formula	space group	system	observed	method	workfunction [eV]
CaAg2Al3	P6/mmm	(11-21) surface	-	DFT (r2SCAN)	4.07
monoclinic Tb3Sb2Te(131) surface	C2/c	-	-	r2SCAN+rVV10	3.43
TaRu2	I4/mmm	(110) surface	-	DFT (r2SCAN)	4.54
Pd4AuB	C2/m	(100) surface	-	DFT (r2SCAN)	4.40
monoclinic Pr2CuSi2(100) surface	C2/m	-	-	DFT (r2SCAN)	3.00
anti-ThCr2Si2-type Gd2BiO2(001) surface	-	-	-	DFT (r2SCAN)	5.32
tetragonal Ti2ON(110) surface	P4/mmm	-	-	DFT (r2SCAN)	2.49
hexagonal Ti10In3Sb3(10-12) surface	P-62m	-	-	DFT (r2SCAN)	4.23
orthorhombic HfNb2Mo(013) surface	Immm	-	-	DFT (r2SCAN)	3.71
orthorhombic molybdenum diphosphide(010) surface	Cmc21	-	-	r2SCAN+rVV10	4.93
orthorhombic ZrRhCu2(010) surface	Pmmn	-	-	r2SCAN+rVV10	4.49
tetragonal Nb5GaSb2(411) surface	I4/mcm	-	-	DFT (r2SCAN)	4.04
tetragonal Fe4Co5(301) surface	I4/mmm	-	-	DFT (r2SCAN)	4.87
monoclinic Th5Rh2(100) surface	C2/c	-	-	DFT (r2SCAN)	2.66
SnIrSe	P21/c	(001) surface	-	DFT (r2SCAN)	4.81
orthorhombic BaMg5Au3(100) surface	Cmcm	-	-	DFT (r2SCAN)	3.46
orthorhombic SrIrAs2(001) surface	Cmcm	-	-	DFT (r2SCAN)	3.71
monoclinic Sc3Zr2N4(10-1) surface	C2/m	-	-	DFT (r2SCAN)	2.41
TbAl2Ge2	P-3m1	(10-13) surface	-	r2SCAN+rVV10	4.17
tetragonal Hf2Zn(107) surface	I4/mmm	-	-	r2SCAN+rVV10	4.02
tetragonal Sc5GaS4(310) surface	I4/m	-	-	DFT (r2SCAN)	3.26
cubic La3SbO(310) surface	Pm-3m	-	-	r2SCAN+rVV10	2.78
NaCl-type indium(II) telluride(100) surface	-	-	-	r2SCAN+rVV10	4.45
monoclinic V5C2(131) surface	C2/m	-	-	DFT (r2SCAN)	3.70
rhombohedral Bi10Te3(0001) surface	R-3m	-	-	r2SCAN+rVV10	4.11
L11 silver antimony ditelluride(10-14) surface	-	-	-	DFT (r2SCAN)	4.35
cubic OsSn(100) surface	P213	-	-	DFT (r2SCAN)	4.52
η2-CuAl	C2/m	(31-3) surface	-	DFT (r2SCAN)	4.66
NaEr4Ge4	Pnma	(121) surface	-	DFT (r2SCAN)	2.40
hcp nickel(20-21) surface	-	-	Ni (phase not stated): work function = 5.15 eV (thermionic)	DFT (r2SCAN)	4.75
rhombohedral La2Pd3Si(01-15) surface	R-3m	-	-	DFT (r2SCAN)	2.74
monoclinic LiMgAg4(11-2) surface	C2/m	-	-	DFT (r2SCAN)	4.01